Simulation summary

Q: What does r2SCAN meta-GGA give for SnSi3Ge4 (Fmm2)?
A: The average distance from Si to its 4 nearest neighbors is 2.426 Å.

Task: estimate the rSCAN result for Si4Ge3C (P3m1) (remark: doubtful: it includes the strain energy of another functional's geometry).
Answer: ΔE_mix vs. P63mc SiC and P63mc SiGe 362.1 meV/atom

Q: What does PET-OMAD-S (machine-learned potential) give for PbSiGe2 (Cm)?
A: The K_0 is 54 GPa.

Task: estimate the r2SCAN meta-GGA result for a (110) film of In (about 15 Å thick, with Sb for the outermost In).
Answer: density of states within about 0.2 eV of the Fermi energy 0.544 states/eV per atom

Task: estimate the DFT (PBEsol) result for a (110)-oriented surface of TiNbGe4 (F222) (6.6 Å film) (remark: doubtful: it includes the strain energy of another functional's geometry).
Answer: E_surf 1.55 J/m2

Task: estimate the rigid-ion Morse (force field) result for ZrSnSi2O8 (Cm).
Answer: arithmetic mean of the Voigt and Reuss shear moduli 14.70 GPa, Young's modulus E in the Hill approximation 41.69 GPa, highest Γ-point phonon frequency of the simulation cell 1061 1/cm, Voigt-Reuss-Hill Poisson ratio ν_VRH 0.418, polycrystalline longitudinal sound velocity 6.816 km s⁻¹ and polycrystalline transverse sound velocity 2.555 km s⁻¹

Q: What does r2SCAN meta-GGA give for a (010)-oriented surface of PdNiGeSi (Pmn21) (10.9 Å film)?
A: The density of states within about 0.2 eV of the Fermi energy is 0.385 states/eV per atom.

Q: What does DFT (PBE) give for the (11-20) surface of MgNiO2 (R-3m) (6.0 Å film)?
A: The calculated band-gap energy is 0.00 eV.